DFT results

tetragonal PdSi (P4/nmm) | r2SCAN | a-axis length: 3.379 Å | cell length c: 4.977 Å | crystallographic density Dx: 7.859 g/cm³ | average distance from each atom to its closest neighbor: 2.443 Å [measured: PdSi (MnP type, Pnma): density 7.62 g/cm³ (X-ray density)]
orthorhombic ordered Ge₀.₁₂₅Si₀.₈₇₅ (Pmm2), +1% uniaxial strain along [001] | GAM | calculated direct band gap: 1.048 eV
rhombohedral NiSnF₆ (R3̄), -1% uniaxial strain along [0001] | DD-r²SCANH | calculated energy band gap: 8.53 eV
Mo2GeSn (R-3m) | HSE06 | E_form: 0.86 eV/atom
hexagonal NbRuSi (P6̄m2) | rev-vdW-DF2 | atomic volume: 15.0 A^3/atom
tetragonal ordered Si₀.₅Ge₀.₅O₂ (I4̄) | r2SCAN | atomic volume: 15.3 A^3/atom
MgTi2Pd3 (P4/mmm) | r2SCAN | average DOS within approximately ±0.2 eV of the Fermi level: 1.016 states/eV per atom | polarization-averaged intraband plasma energy: 4.976 eV | bare in-plane plasma frequency ωp,ab: 4.741 eV | c-axis unscreened plasma energy: 5.415 eV | direction-averaged ρλ: 8.542 10⁻¹⁶ Ω m² | basal-plane ρλ: 8.459 10⁻¹⁶ Ω m²
rhombohedral GaGeAs (R3̄m) | MACE-MPA-0 (machine-learned potential) | GH: 27.54 GPa | Young's modulus E in the Hill approximation: 71.78 GPa | elastic tensor component C11: 98.10 GPa | elastic tensor component C12: 41.14 GPa | elastic tensor component C13: 35.02 GPa | elastic tensor component C33: 131.6 GPa
tetragonal Pt₂Al₃ (I4/mmm) | PBEsol (remark: without LO-TO splitting) | top zone-centre optical mode: 416 cm⁻¹
tetragonal ordered Ga₀.₅Al₀.₅N (P4/nmm), at 10 GPa | r2SCAN | atomic volume: 8.5 A^3/atom
orthorhombic CaSn₂Se₃ (Immm) | LDA | calculated direct band gap: 0.593 eV
cubic ScTiRuFe (F4̄3m), on the lattice of ScZrRuFe | PBEsol | net magnetic moment μ: 0.09 μ_B/atom
rhombohedral LaY₂Al₉ (R3̄m) | SevenNet-l3i5 (machine-learned potential) (remark: without LO-TO splitting) | top zone-centre optical mode: 330 cm⁻¹
KHI2 (C2/c) | DD-RSH-CAM | calculated direct band gap: 6.437 eV
orthorhombic Ni₂S (Cmcm) | r2SCAN | calculated energy band gap: 0.00 eV
orthorhombic Mg₃MoP₄ (Pmn2₁) | mBJ | me*: 1.08 m_0